First-principles data

Within r2SCAN+rVV10, the reaction Si-Si + H2 → Si-H + H-Si of one molecule with one Si-Si bond in amorphous SiC:H with a hydrogen content of 42 at.% (simulation cell Si40C44H60) (at one 2.29 Å bond picked for a low transition state, with the attacked Si bonded to 2 C and 2 Si, and the leaving Si to 1 H, 2 C and 1 Si at angles of 94°, 107° and 116° to the bond, with the molecule beside it, before it reacts) (remark: the glass is a bond-switching model) is found to have an attacked silicon to leaving silicon distance of 2.29 angstrom, a Si(attacked)–H(attacking, from the molecule) distance of 4.06 angstrom, a distance between the attacking H of the molecule and the transferred H of 0.75 angstrom and a Si···H distance (leaving atom to transferred atom) of 3.05 angstrom.

Within r2SCAN+rVV10, the reaction Si-Si + H2O → Si-OH + H-Si of one molecule with one Si-Si bond in a-SiOₓ (x = 1.75, Si40O70 model) (at one 2.32 Å bond picked for a low transition state and as typical, with the attacked Si bonded to 3 O and 1 Si, and the leaving Si to 3 O and 1 Si at angles of 103°, 111° and 119° to the bond, in the product) (remark: the glass is a bond-switching model; other bonds change too) is found to have an attacked silicon to leaving silicon distance of 2.84 angstrom, a distance between the attacked Si and the O of the molecule of 1.67 angstrom, a separation between the incoming molecule's O and the transferred H of 2.16 angstrom and a Si···H distance (leaving atom to transferred atom) of 1.49 angstrom.

Within r2SCAN+rVV10, the reaction Si-Si + HF → Si-F + H-Si of one molecule with one Si-Si bond in a-SiOₓ (x = 1.5, Si44O66 model) (at one 2.34 Å bond picked as typical, with the attacked Si bonded to 2 O and 2 Si, and the leaving Si to 4 Si at angles of 96°, 97° and 104° to the bond, with the molecule beside it, before it reacts) (remark: the glass is a bond-switching model) is found to have an attacked silicon to leaving silicon distance of 2.34 angstrom, a distance between the attacked Si and the F of the molecule of 2.93 angstrom, a separation between the incoming molecule's F and the transferred H of 1.00 angstrom and a Si···H distance (leaving atom to transferred atom) of 3.06 angstrom.

Within r2SCAN+rVV10, the reaction Si-Si + HF → Si-F + H-Si of one molecule with one Si-Si bond in amorphous H12Si108 (a-Si:H, 10 at.% H) (at one 2.49 Å bond picked for a low transition state, with the attacked Si bonded to 4 Si, and the leaving Si to 4 Si at angles of 82°, 111° and 132° to the bond, in the product) (remark: a learned potential made the glass) is found to have an attacked silicon to leaving silicon distance of 3.81 angstrom, a distance between the attacked Si and the F of the molecule of 1.65 angstrom, a separation between the incoming molecule's F and the transferred H of 4.59 angstrom and a Si···H distance (leaving atom to transferred atom) of 1.51 angstrom.